Simulation summary

compound & space group & case & functional & result \\
\hline
Sr2MgH6 & P-3m1 & (10-10) surface, 9.4 Å film & DFT (PBEsol) & distance between the top and bottom atomic planes of the slab 8.062 Å; min. internuclear distance 1.883 Å \\
PdHfO$_{3}$ & R$\bar{3}$ & (11$\bar{2}$0) surface, 5.5 Å thick layer & DFT (PBE) & distance between the top and bottom atomic planes of the slab 4.507 Å \\
ThPd2H2 & P6/mmm & (11-20) surface, 6.9 Å film & DFT (r2SCAN) & distance between the top and bottom atomic planes of the slab 4.957 Å; min. internuclear distance 1.809 Å \\
LiAlH$_{4}$ & P$\bar{4}$3m & (110) surface, 11.3 Å thick layer & DFT (PBEsol) & distance between the top and bottom atomic planes of the slab 11.30 Å; min. internuclear distance 1.589 Å \\
monoclinic HfO2 & P21/c & (001) surface, 5.2 Å film & DFT (PBEsol) & distance between the top and bottom atomic planes of the slab 4.450 Å \\
alpha-HGaO$_{2}$ & Pnma & (010) surface, 6.0 Å thick layer & DFT (PBEsol) & distance between the top and bottom atomic planes of the slab 5.015 Å; min. internuclear distance 1.038 Å \\
alpha-MgH$_{2}$ & P4$_{2}$/mnm & (001) surface, 9.0 Å thick layer & DFT (PBE) & distance between the top and bottom atomic planes of the slab 7.760 Å; min. internuclear distance 1.834 Å \\
Cs$_{3}$HF$_{2}$ & Immm & (001) surface, 6.4 Å thick layer & DFT (r2SCAN) & distance between the top and bottom atomic planes of the slab 4.282 Å; min. internuclear distance 2.936 Å \\
rock-salt RbH & Fm$\bar{3}$m & (110) surface, 10.5 Å thick layer & DFT (PBEsol) & distance between the top and bottom atomic planes of the slab 8.236 Å; min. internuclear distance 2.832 Å \\
α-quartz SiO$_{2}$ & - & (0001) surface, 14.7 Å thick layer & DFT (PBE) & distance between the top and bottom atomic planes of the slab 14.00 Å; min. internuclear distance 1.533 Å \\
gamma-AlH$_{3}$ & - & (001) surface, 8.6 Å thick layer & DFT (PBEsol) & distance between the top and bottom atomic planes of the slab 8.156 Å; min. internuclear distance 1.618 Å \\
H$_{4}$NBr phase IV & - & (110) surface, 11.2 Å thick layer & DFT (r2SCAN) & distance between the top and bottom atomic planes of the slab 9.960 Å; min. internuclear distance 1.018 Å \\